Crystal & Symmetry & Case & Method & Remark & Result \\
\hline
SrBiO3 & R-3 & - & GGA-PBEsol & - & formation energy -1.88 eV per atom \\
Si2GeO6 & No. 46 & - & MS2 & doubtful: it includes the strain energy of another functional's geometry & energy of mixing from SiO2 and GeO2 in the Ibam structure 5.387 meV/atom \\
Li5CuO4 & No. 12 & neutral v_Li defect (site 2 of 3), supercell size: 40 atoms & r²SCAN & - & net spin moment of the cell 1 μB; largest spin moment on one atom 0.193 μB \\
Ba2LaTi2O7 & No. 139 & neutral H_i defect, supercell size: 24 atoms & HSE12 & - & density of states within about 0.4 eV of the Fermi level 0.070 states/eV per atom \\